{"formula": "cubic PtTe₂", "sg": "Pa3̄", "xc": "r2SCAN+D3(BJ)", "relative energy (octahedral 1T polymorph taken as zero) [meV atom⁻¹]": 163.3}
{"formula": "cubic Al₂Ir", "sg": "Fm3̄m", "case": "uniaxial strain ∥ [111]: +2%", "xc": "r2SCAN-L", "atomic volume [Å³ per atom]": 17}
{"formula": "Sr2CdAuZn4", "sg": "Pm", "xc": "rMS-RPBEl", "density of electronic states g(E) within roughly 0.2 eV on either side of the Fermi level [states/eV per atom]": 0.545}
{"formula": "Zr4Pd4Cu4Ga2AlIn", "sg": "I-42m", "xc": "SOGGA11", "atomic volume [Å³ per atom]": 17}
{"formula": "rhombohedral TlAgO₂", "sg": "R3̄m", "xc": "SevenNet-l3i5 (machine-learned potential)", "min. optical phonon freq. at Γ (imag. as negative) [cm^-1]": 68.45}
{"formula": "hexagonal ZrTe", "sg": "P6̄m2", "case": "uniaxial strain ∥ [112̄0]: +1.2%", "xc": "DFT (PBEsol)", "density of electronic states g(E) within roughly 0.2 eV on either side of the Fermi level [states/eV per atom]": 0.160, "average vF [10⁵ m/s]": 2.799, "strain energy per atom [meV atom⁻¹]": 0.935, "uniaxial stress (+ tensile, − compressive) [GPa]": 1.107}
{"formula": "rhombohedral Nb₂V₃", "sg": "R3̄m", "xc": "DFT (r2SCAN)", "atomic volume [Å³ per atom]": 15}
{"formula": "MgAg2SnSe4", "sg": "I-42m", "xc": "DFT (LDA)", "atomic volume [Å³ per atom]": 27}
{"formula": "monoclinic In₂CaI₄", "sg": "C2/m", "xc": "HSEsol", "computed smallest valence-to-conduction band gap at the same k-point [eV]": 2.946}
{"formula": "cubic Cu₄PtU", "sg": "F4̄3m", "xc": "hybrid DFT (HSE06)", "heat of formation [eV per atom]": -0.2}
{"formula": "triclinic C₈H₆N₂O₂Te₄", "sg": "P1̄", "xc": "HSE06+D3(BJ)", "atomic volume [Å³ per atom]": 14}
{"formula": "Rb2PbCd2Se4", "sg": "C2/m", "case": "at 6 GPa", "xc": "DFT (r2SCAN)", "lattice parameter a [Å]": 15.71, "b [Å]": 4.234, "c [Å]": 7.741, "density [g/cm^3]": 6.282, "average nearest-neighbour interatomic distance [Å]": 2.793, "shortest Cd nearest-neighbour distance [Å]": 2.546}
{"formula": "hexagonal Ti₂N₂Se", "sg": "P6₃/mmc", "xc": "DFT (PBEsol)", "density of electronic states g(E) within roughly 0.2 eV on either side of the Fermi level [states/eV per atom]": 0.120, "Hill shear modulus [GPa]": 66.50, "E_VRH [GPa]": 175.9, "elastic stiffness constant C11 [GPa]": 268.2, "elastic stiffness constant C12 [GPa]": 153.9, "elastic stiffness constant C13 [GPa]": 105.2}
{"formula": "tetragonal Al₂CdZr", "sg": "P4/mmm", "xc": "MACE-MPA-0 (machine-learned potential)", "min. optical phonon freq. at Γ (imag. as negative) [cm^-1]": 121.1}
{"formula": "orthorhombic Cu₂Rh₅", "sg": "Immm", "xc": "BEEF-vdW", "density of electronic states g(E) within roughly 0.2 eV on either side of the Fermi level [states/eV per atom]": 1.344}
{"formula": "TaRuPd4", "sg": "F-43m", "case": "on the lattice of TaRuNi4", "xc": "DFT (r2SCAN)", "compression modulus [GPa]": 679}
{"formula": "orthorhombic Co₃FeB₄", "sg": "Pmm2", "xc": "DFT (r2SCAN)", "density of electronic states g(E) within roughly 0.2 eV on either side of the Fermi level [states/eV per atom]": 0.333, "spin polarization P close to the Fermi level [%]": 18.55, "largest on-site spin moment [μ_B]": 1.304}
{"formula": "orthorhombic C₂N₂Te", "sg": "Cmce", "case": "at p = 1.5 GPa", "xc": "PBE0-1/3", "computed smallest valence-to-conduction band gap at the same k-point [eV]": 5.513}
{"formula": "Ca5PdAg4", "sg": "P4/mmm", "xc": "DFT (LDA)", "density of electronic states g(E) within roughly 0.2 eV on either side of the Fermi level [states/eV per atom]": 0.589}
{"formula": "tetragonal Ir₄Ta₄CaBa₃", "sg": "I4mm", "xc": "DFT (r2SCAN)", "atomic volume [Å³ per atom]": 27}
{"formula": "trigonal Ti₃CrC₂N₂", "sg": "P3m1", "case": "cell parameters taken from CrMo₃C₂N₂", "xc": "MACE-MPA-0 (machine-learned potential)", "compression modulus [GPa]": 282}
{"formula": "TaW3S5Te3", "sg": "P3m1", "case": "-2.25% biaxial strain in the (0001) plane, other dimensions held", "xc": "r2SCAN+D3(BJ)", "average nearest-neighbour interatomic distance [Å]": 2.490, "shortest Ta nearest-neighbour distance [Å]": 2.448, "maximum first-shell Ta–neighbour separation r_max [Å]": 2.455}
{"formula": "orthorhombic Al₆InP₂As₅", "sg": "Imm2", "xc": "SG4", "remark": "doubtful: it includes the strain energy of another functional's geometry", "heat of formation [eV per atom]": -0.3}
{"formula": "C4H9NO4Te", "sg": "Pc", "xc": "r2SCAN+D3(BJ)", "computed smallest valence-to-conduction band gap at the same k-point [eV]": 3.626}